Computed values

1. AsILi₆O₅ in F4̄3m: r2SCAN + SOC spin-orbit-induced spin splitting in the valence band 28 meV, conduction-band spin splitting Δ_c 0.00 meV
2. Mn₃NiO₁₆P₄ in Pm: r2SCAN+U magnetization 0.57 T, Fermi-level spin polarization 100 %
3. FeO₁₂Rb₂Te₃ in R3̄m: r²SCAN Rb 4p orbital occupancy per atom 6.0, DOS-weighted average of E − E_VBM over occupied Rb 4p states -9.20 eV, Fe 3d orbital occupancy per atom 5.7, DOS-weighted average of E − E_VBM over occupied Fe 3d states -4.62 eV, Te 5s orbital occupancy per atom 0.7, DOS-weighted average of E − E_VBM over occupied Te 5s states -10.67 eV
4. Tl6SeBr2Cl2 in C2/m: r2SCAN+rVV10 V/N 32 A^3/atom
5. C₁₅H₁₂O₂ in P2₁: r2SCAN + SOC r2SCAN-calculated gap including spin-orbit effects 4.12 eV
6. GeLa₂Pt₄Si₃ in P4̄m2: r²SCAN main component V_zz of the EFG tensor at La 4.31 ×10²¹ V/m², η_Q(La) 0.20, unsigned quadrupole coupling constant (QCC) of La 21.5 MHz, highest La NQR frequency 4.59 MHz, main component V_zz of the EFG tensor at Ge -8.13 ×10²¹ V/m², η_Q(Ge) 0.00
7. Cd₂O₄Pd in Pbam: r2SCAN + SOC spin-orbit-induced spin splitting in the valence band 0.00 meV, α (VB spin splitting) 0.00 eV Å, conduction-band spin splitting Δ_c 0.00 meV, CB spin-splitting coefficient α 0.00 eV Å
8. H₂O₃Si₂ in R3̄: r2SCAN+rVV10 band gap pressure coefficient -84.7 meV/GPa, theoretical volumetric deformation potential of the energy gap 1.14 eV, theoretical change in the smallest direct energy gap per unit volumetric strain 0.67 eV, K 13.5 GPa
9. Ti4ZnC3 in P63/mmc: r²SCAN optical reflectivity R at 450 nm 47 %, optical reflectivity R at 550 nm 44 %, optical reflectivity R at 633 nm 42 %, optical reflectivity R at 650 nm 41 %
10. AuInMg₅ in P4/mmm: r²SCAN imaginary part of the interband dielectric function at 3 eV 9.0, imaginary part of the interband dielectric function at 5 eV 1.6
11. FrPdPo in C2/m: r2SCAN+rVV10 Pd 4d orbital occupancy per atom 9.4, mean energy of the filled palladium 4d states measured from the Fermi level -2.30 eV, Po 6p orbital occupancy per atom 4.6, mean energy of the filled polonium 6p states measured from the Fermi level -2.38 eV
12. C₂La₆NS₃ in C2/m: r²SCAN ρλ along the worst axis 40.8 ×10⁻¹⁶ Ω m²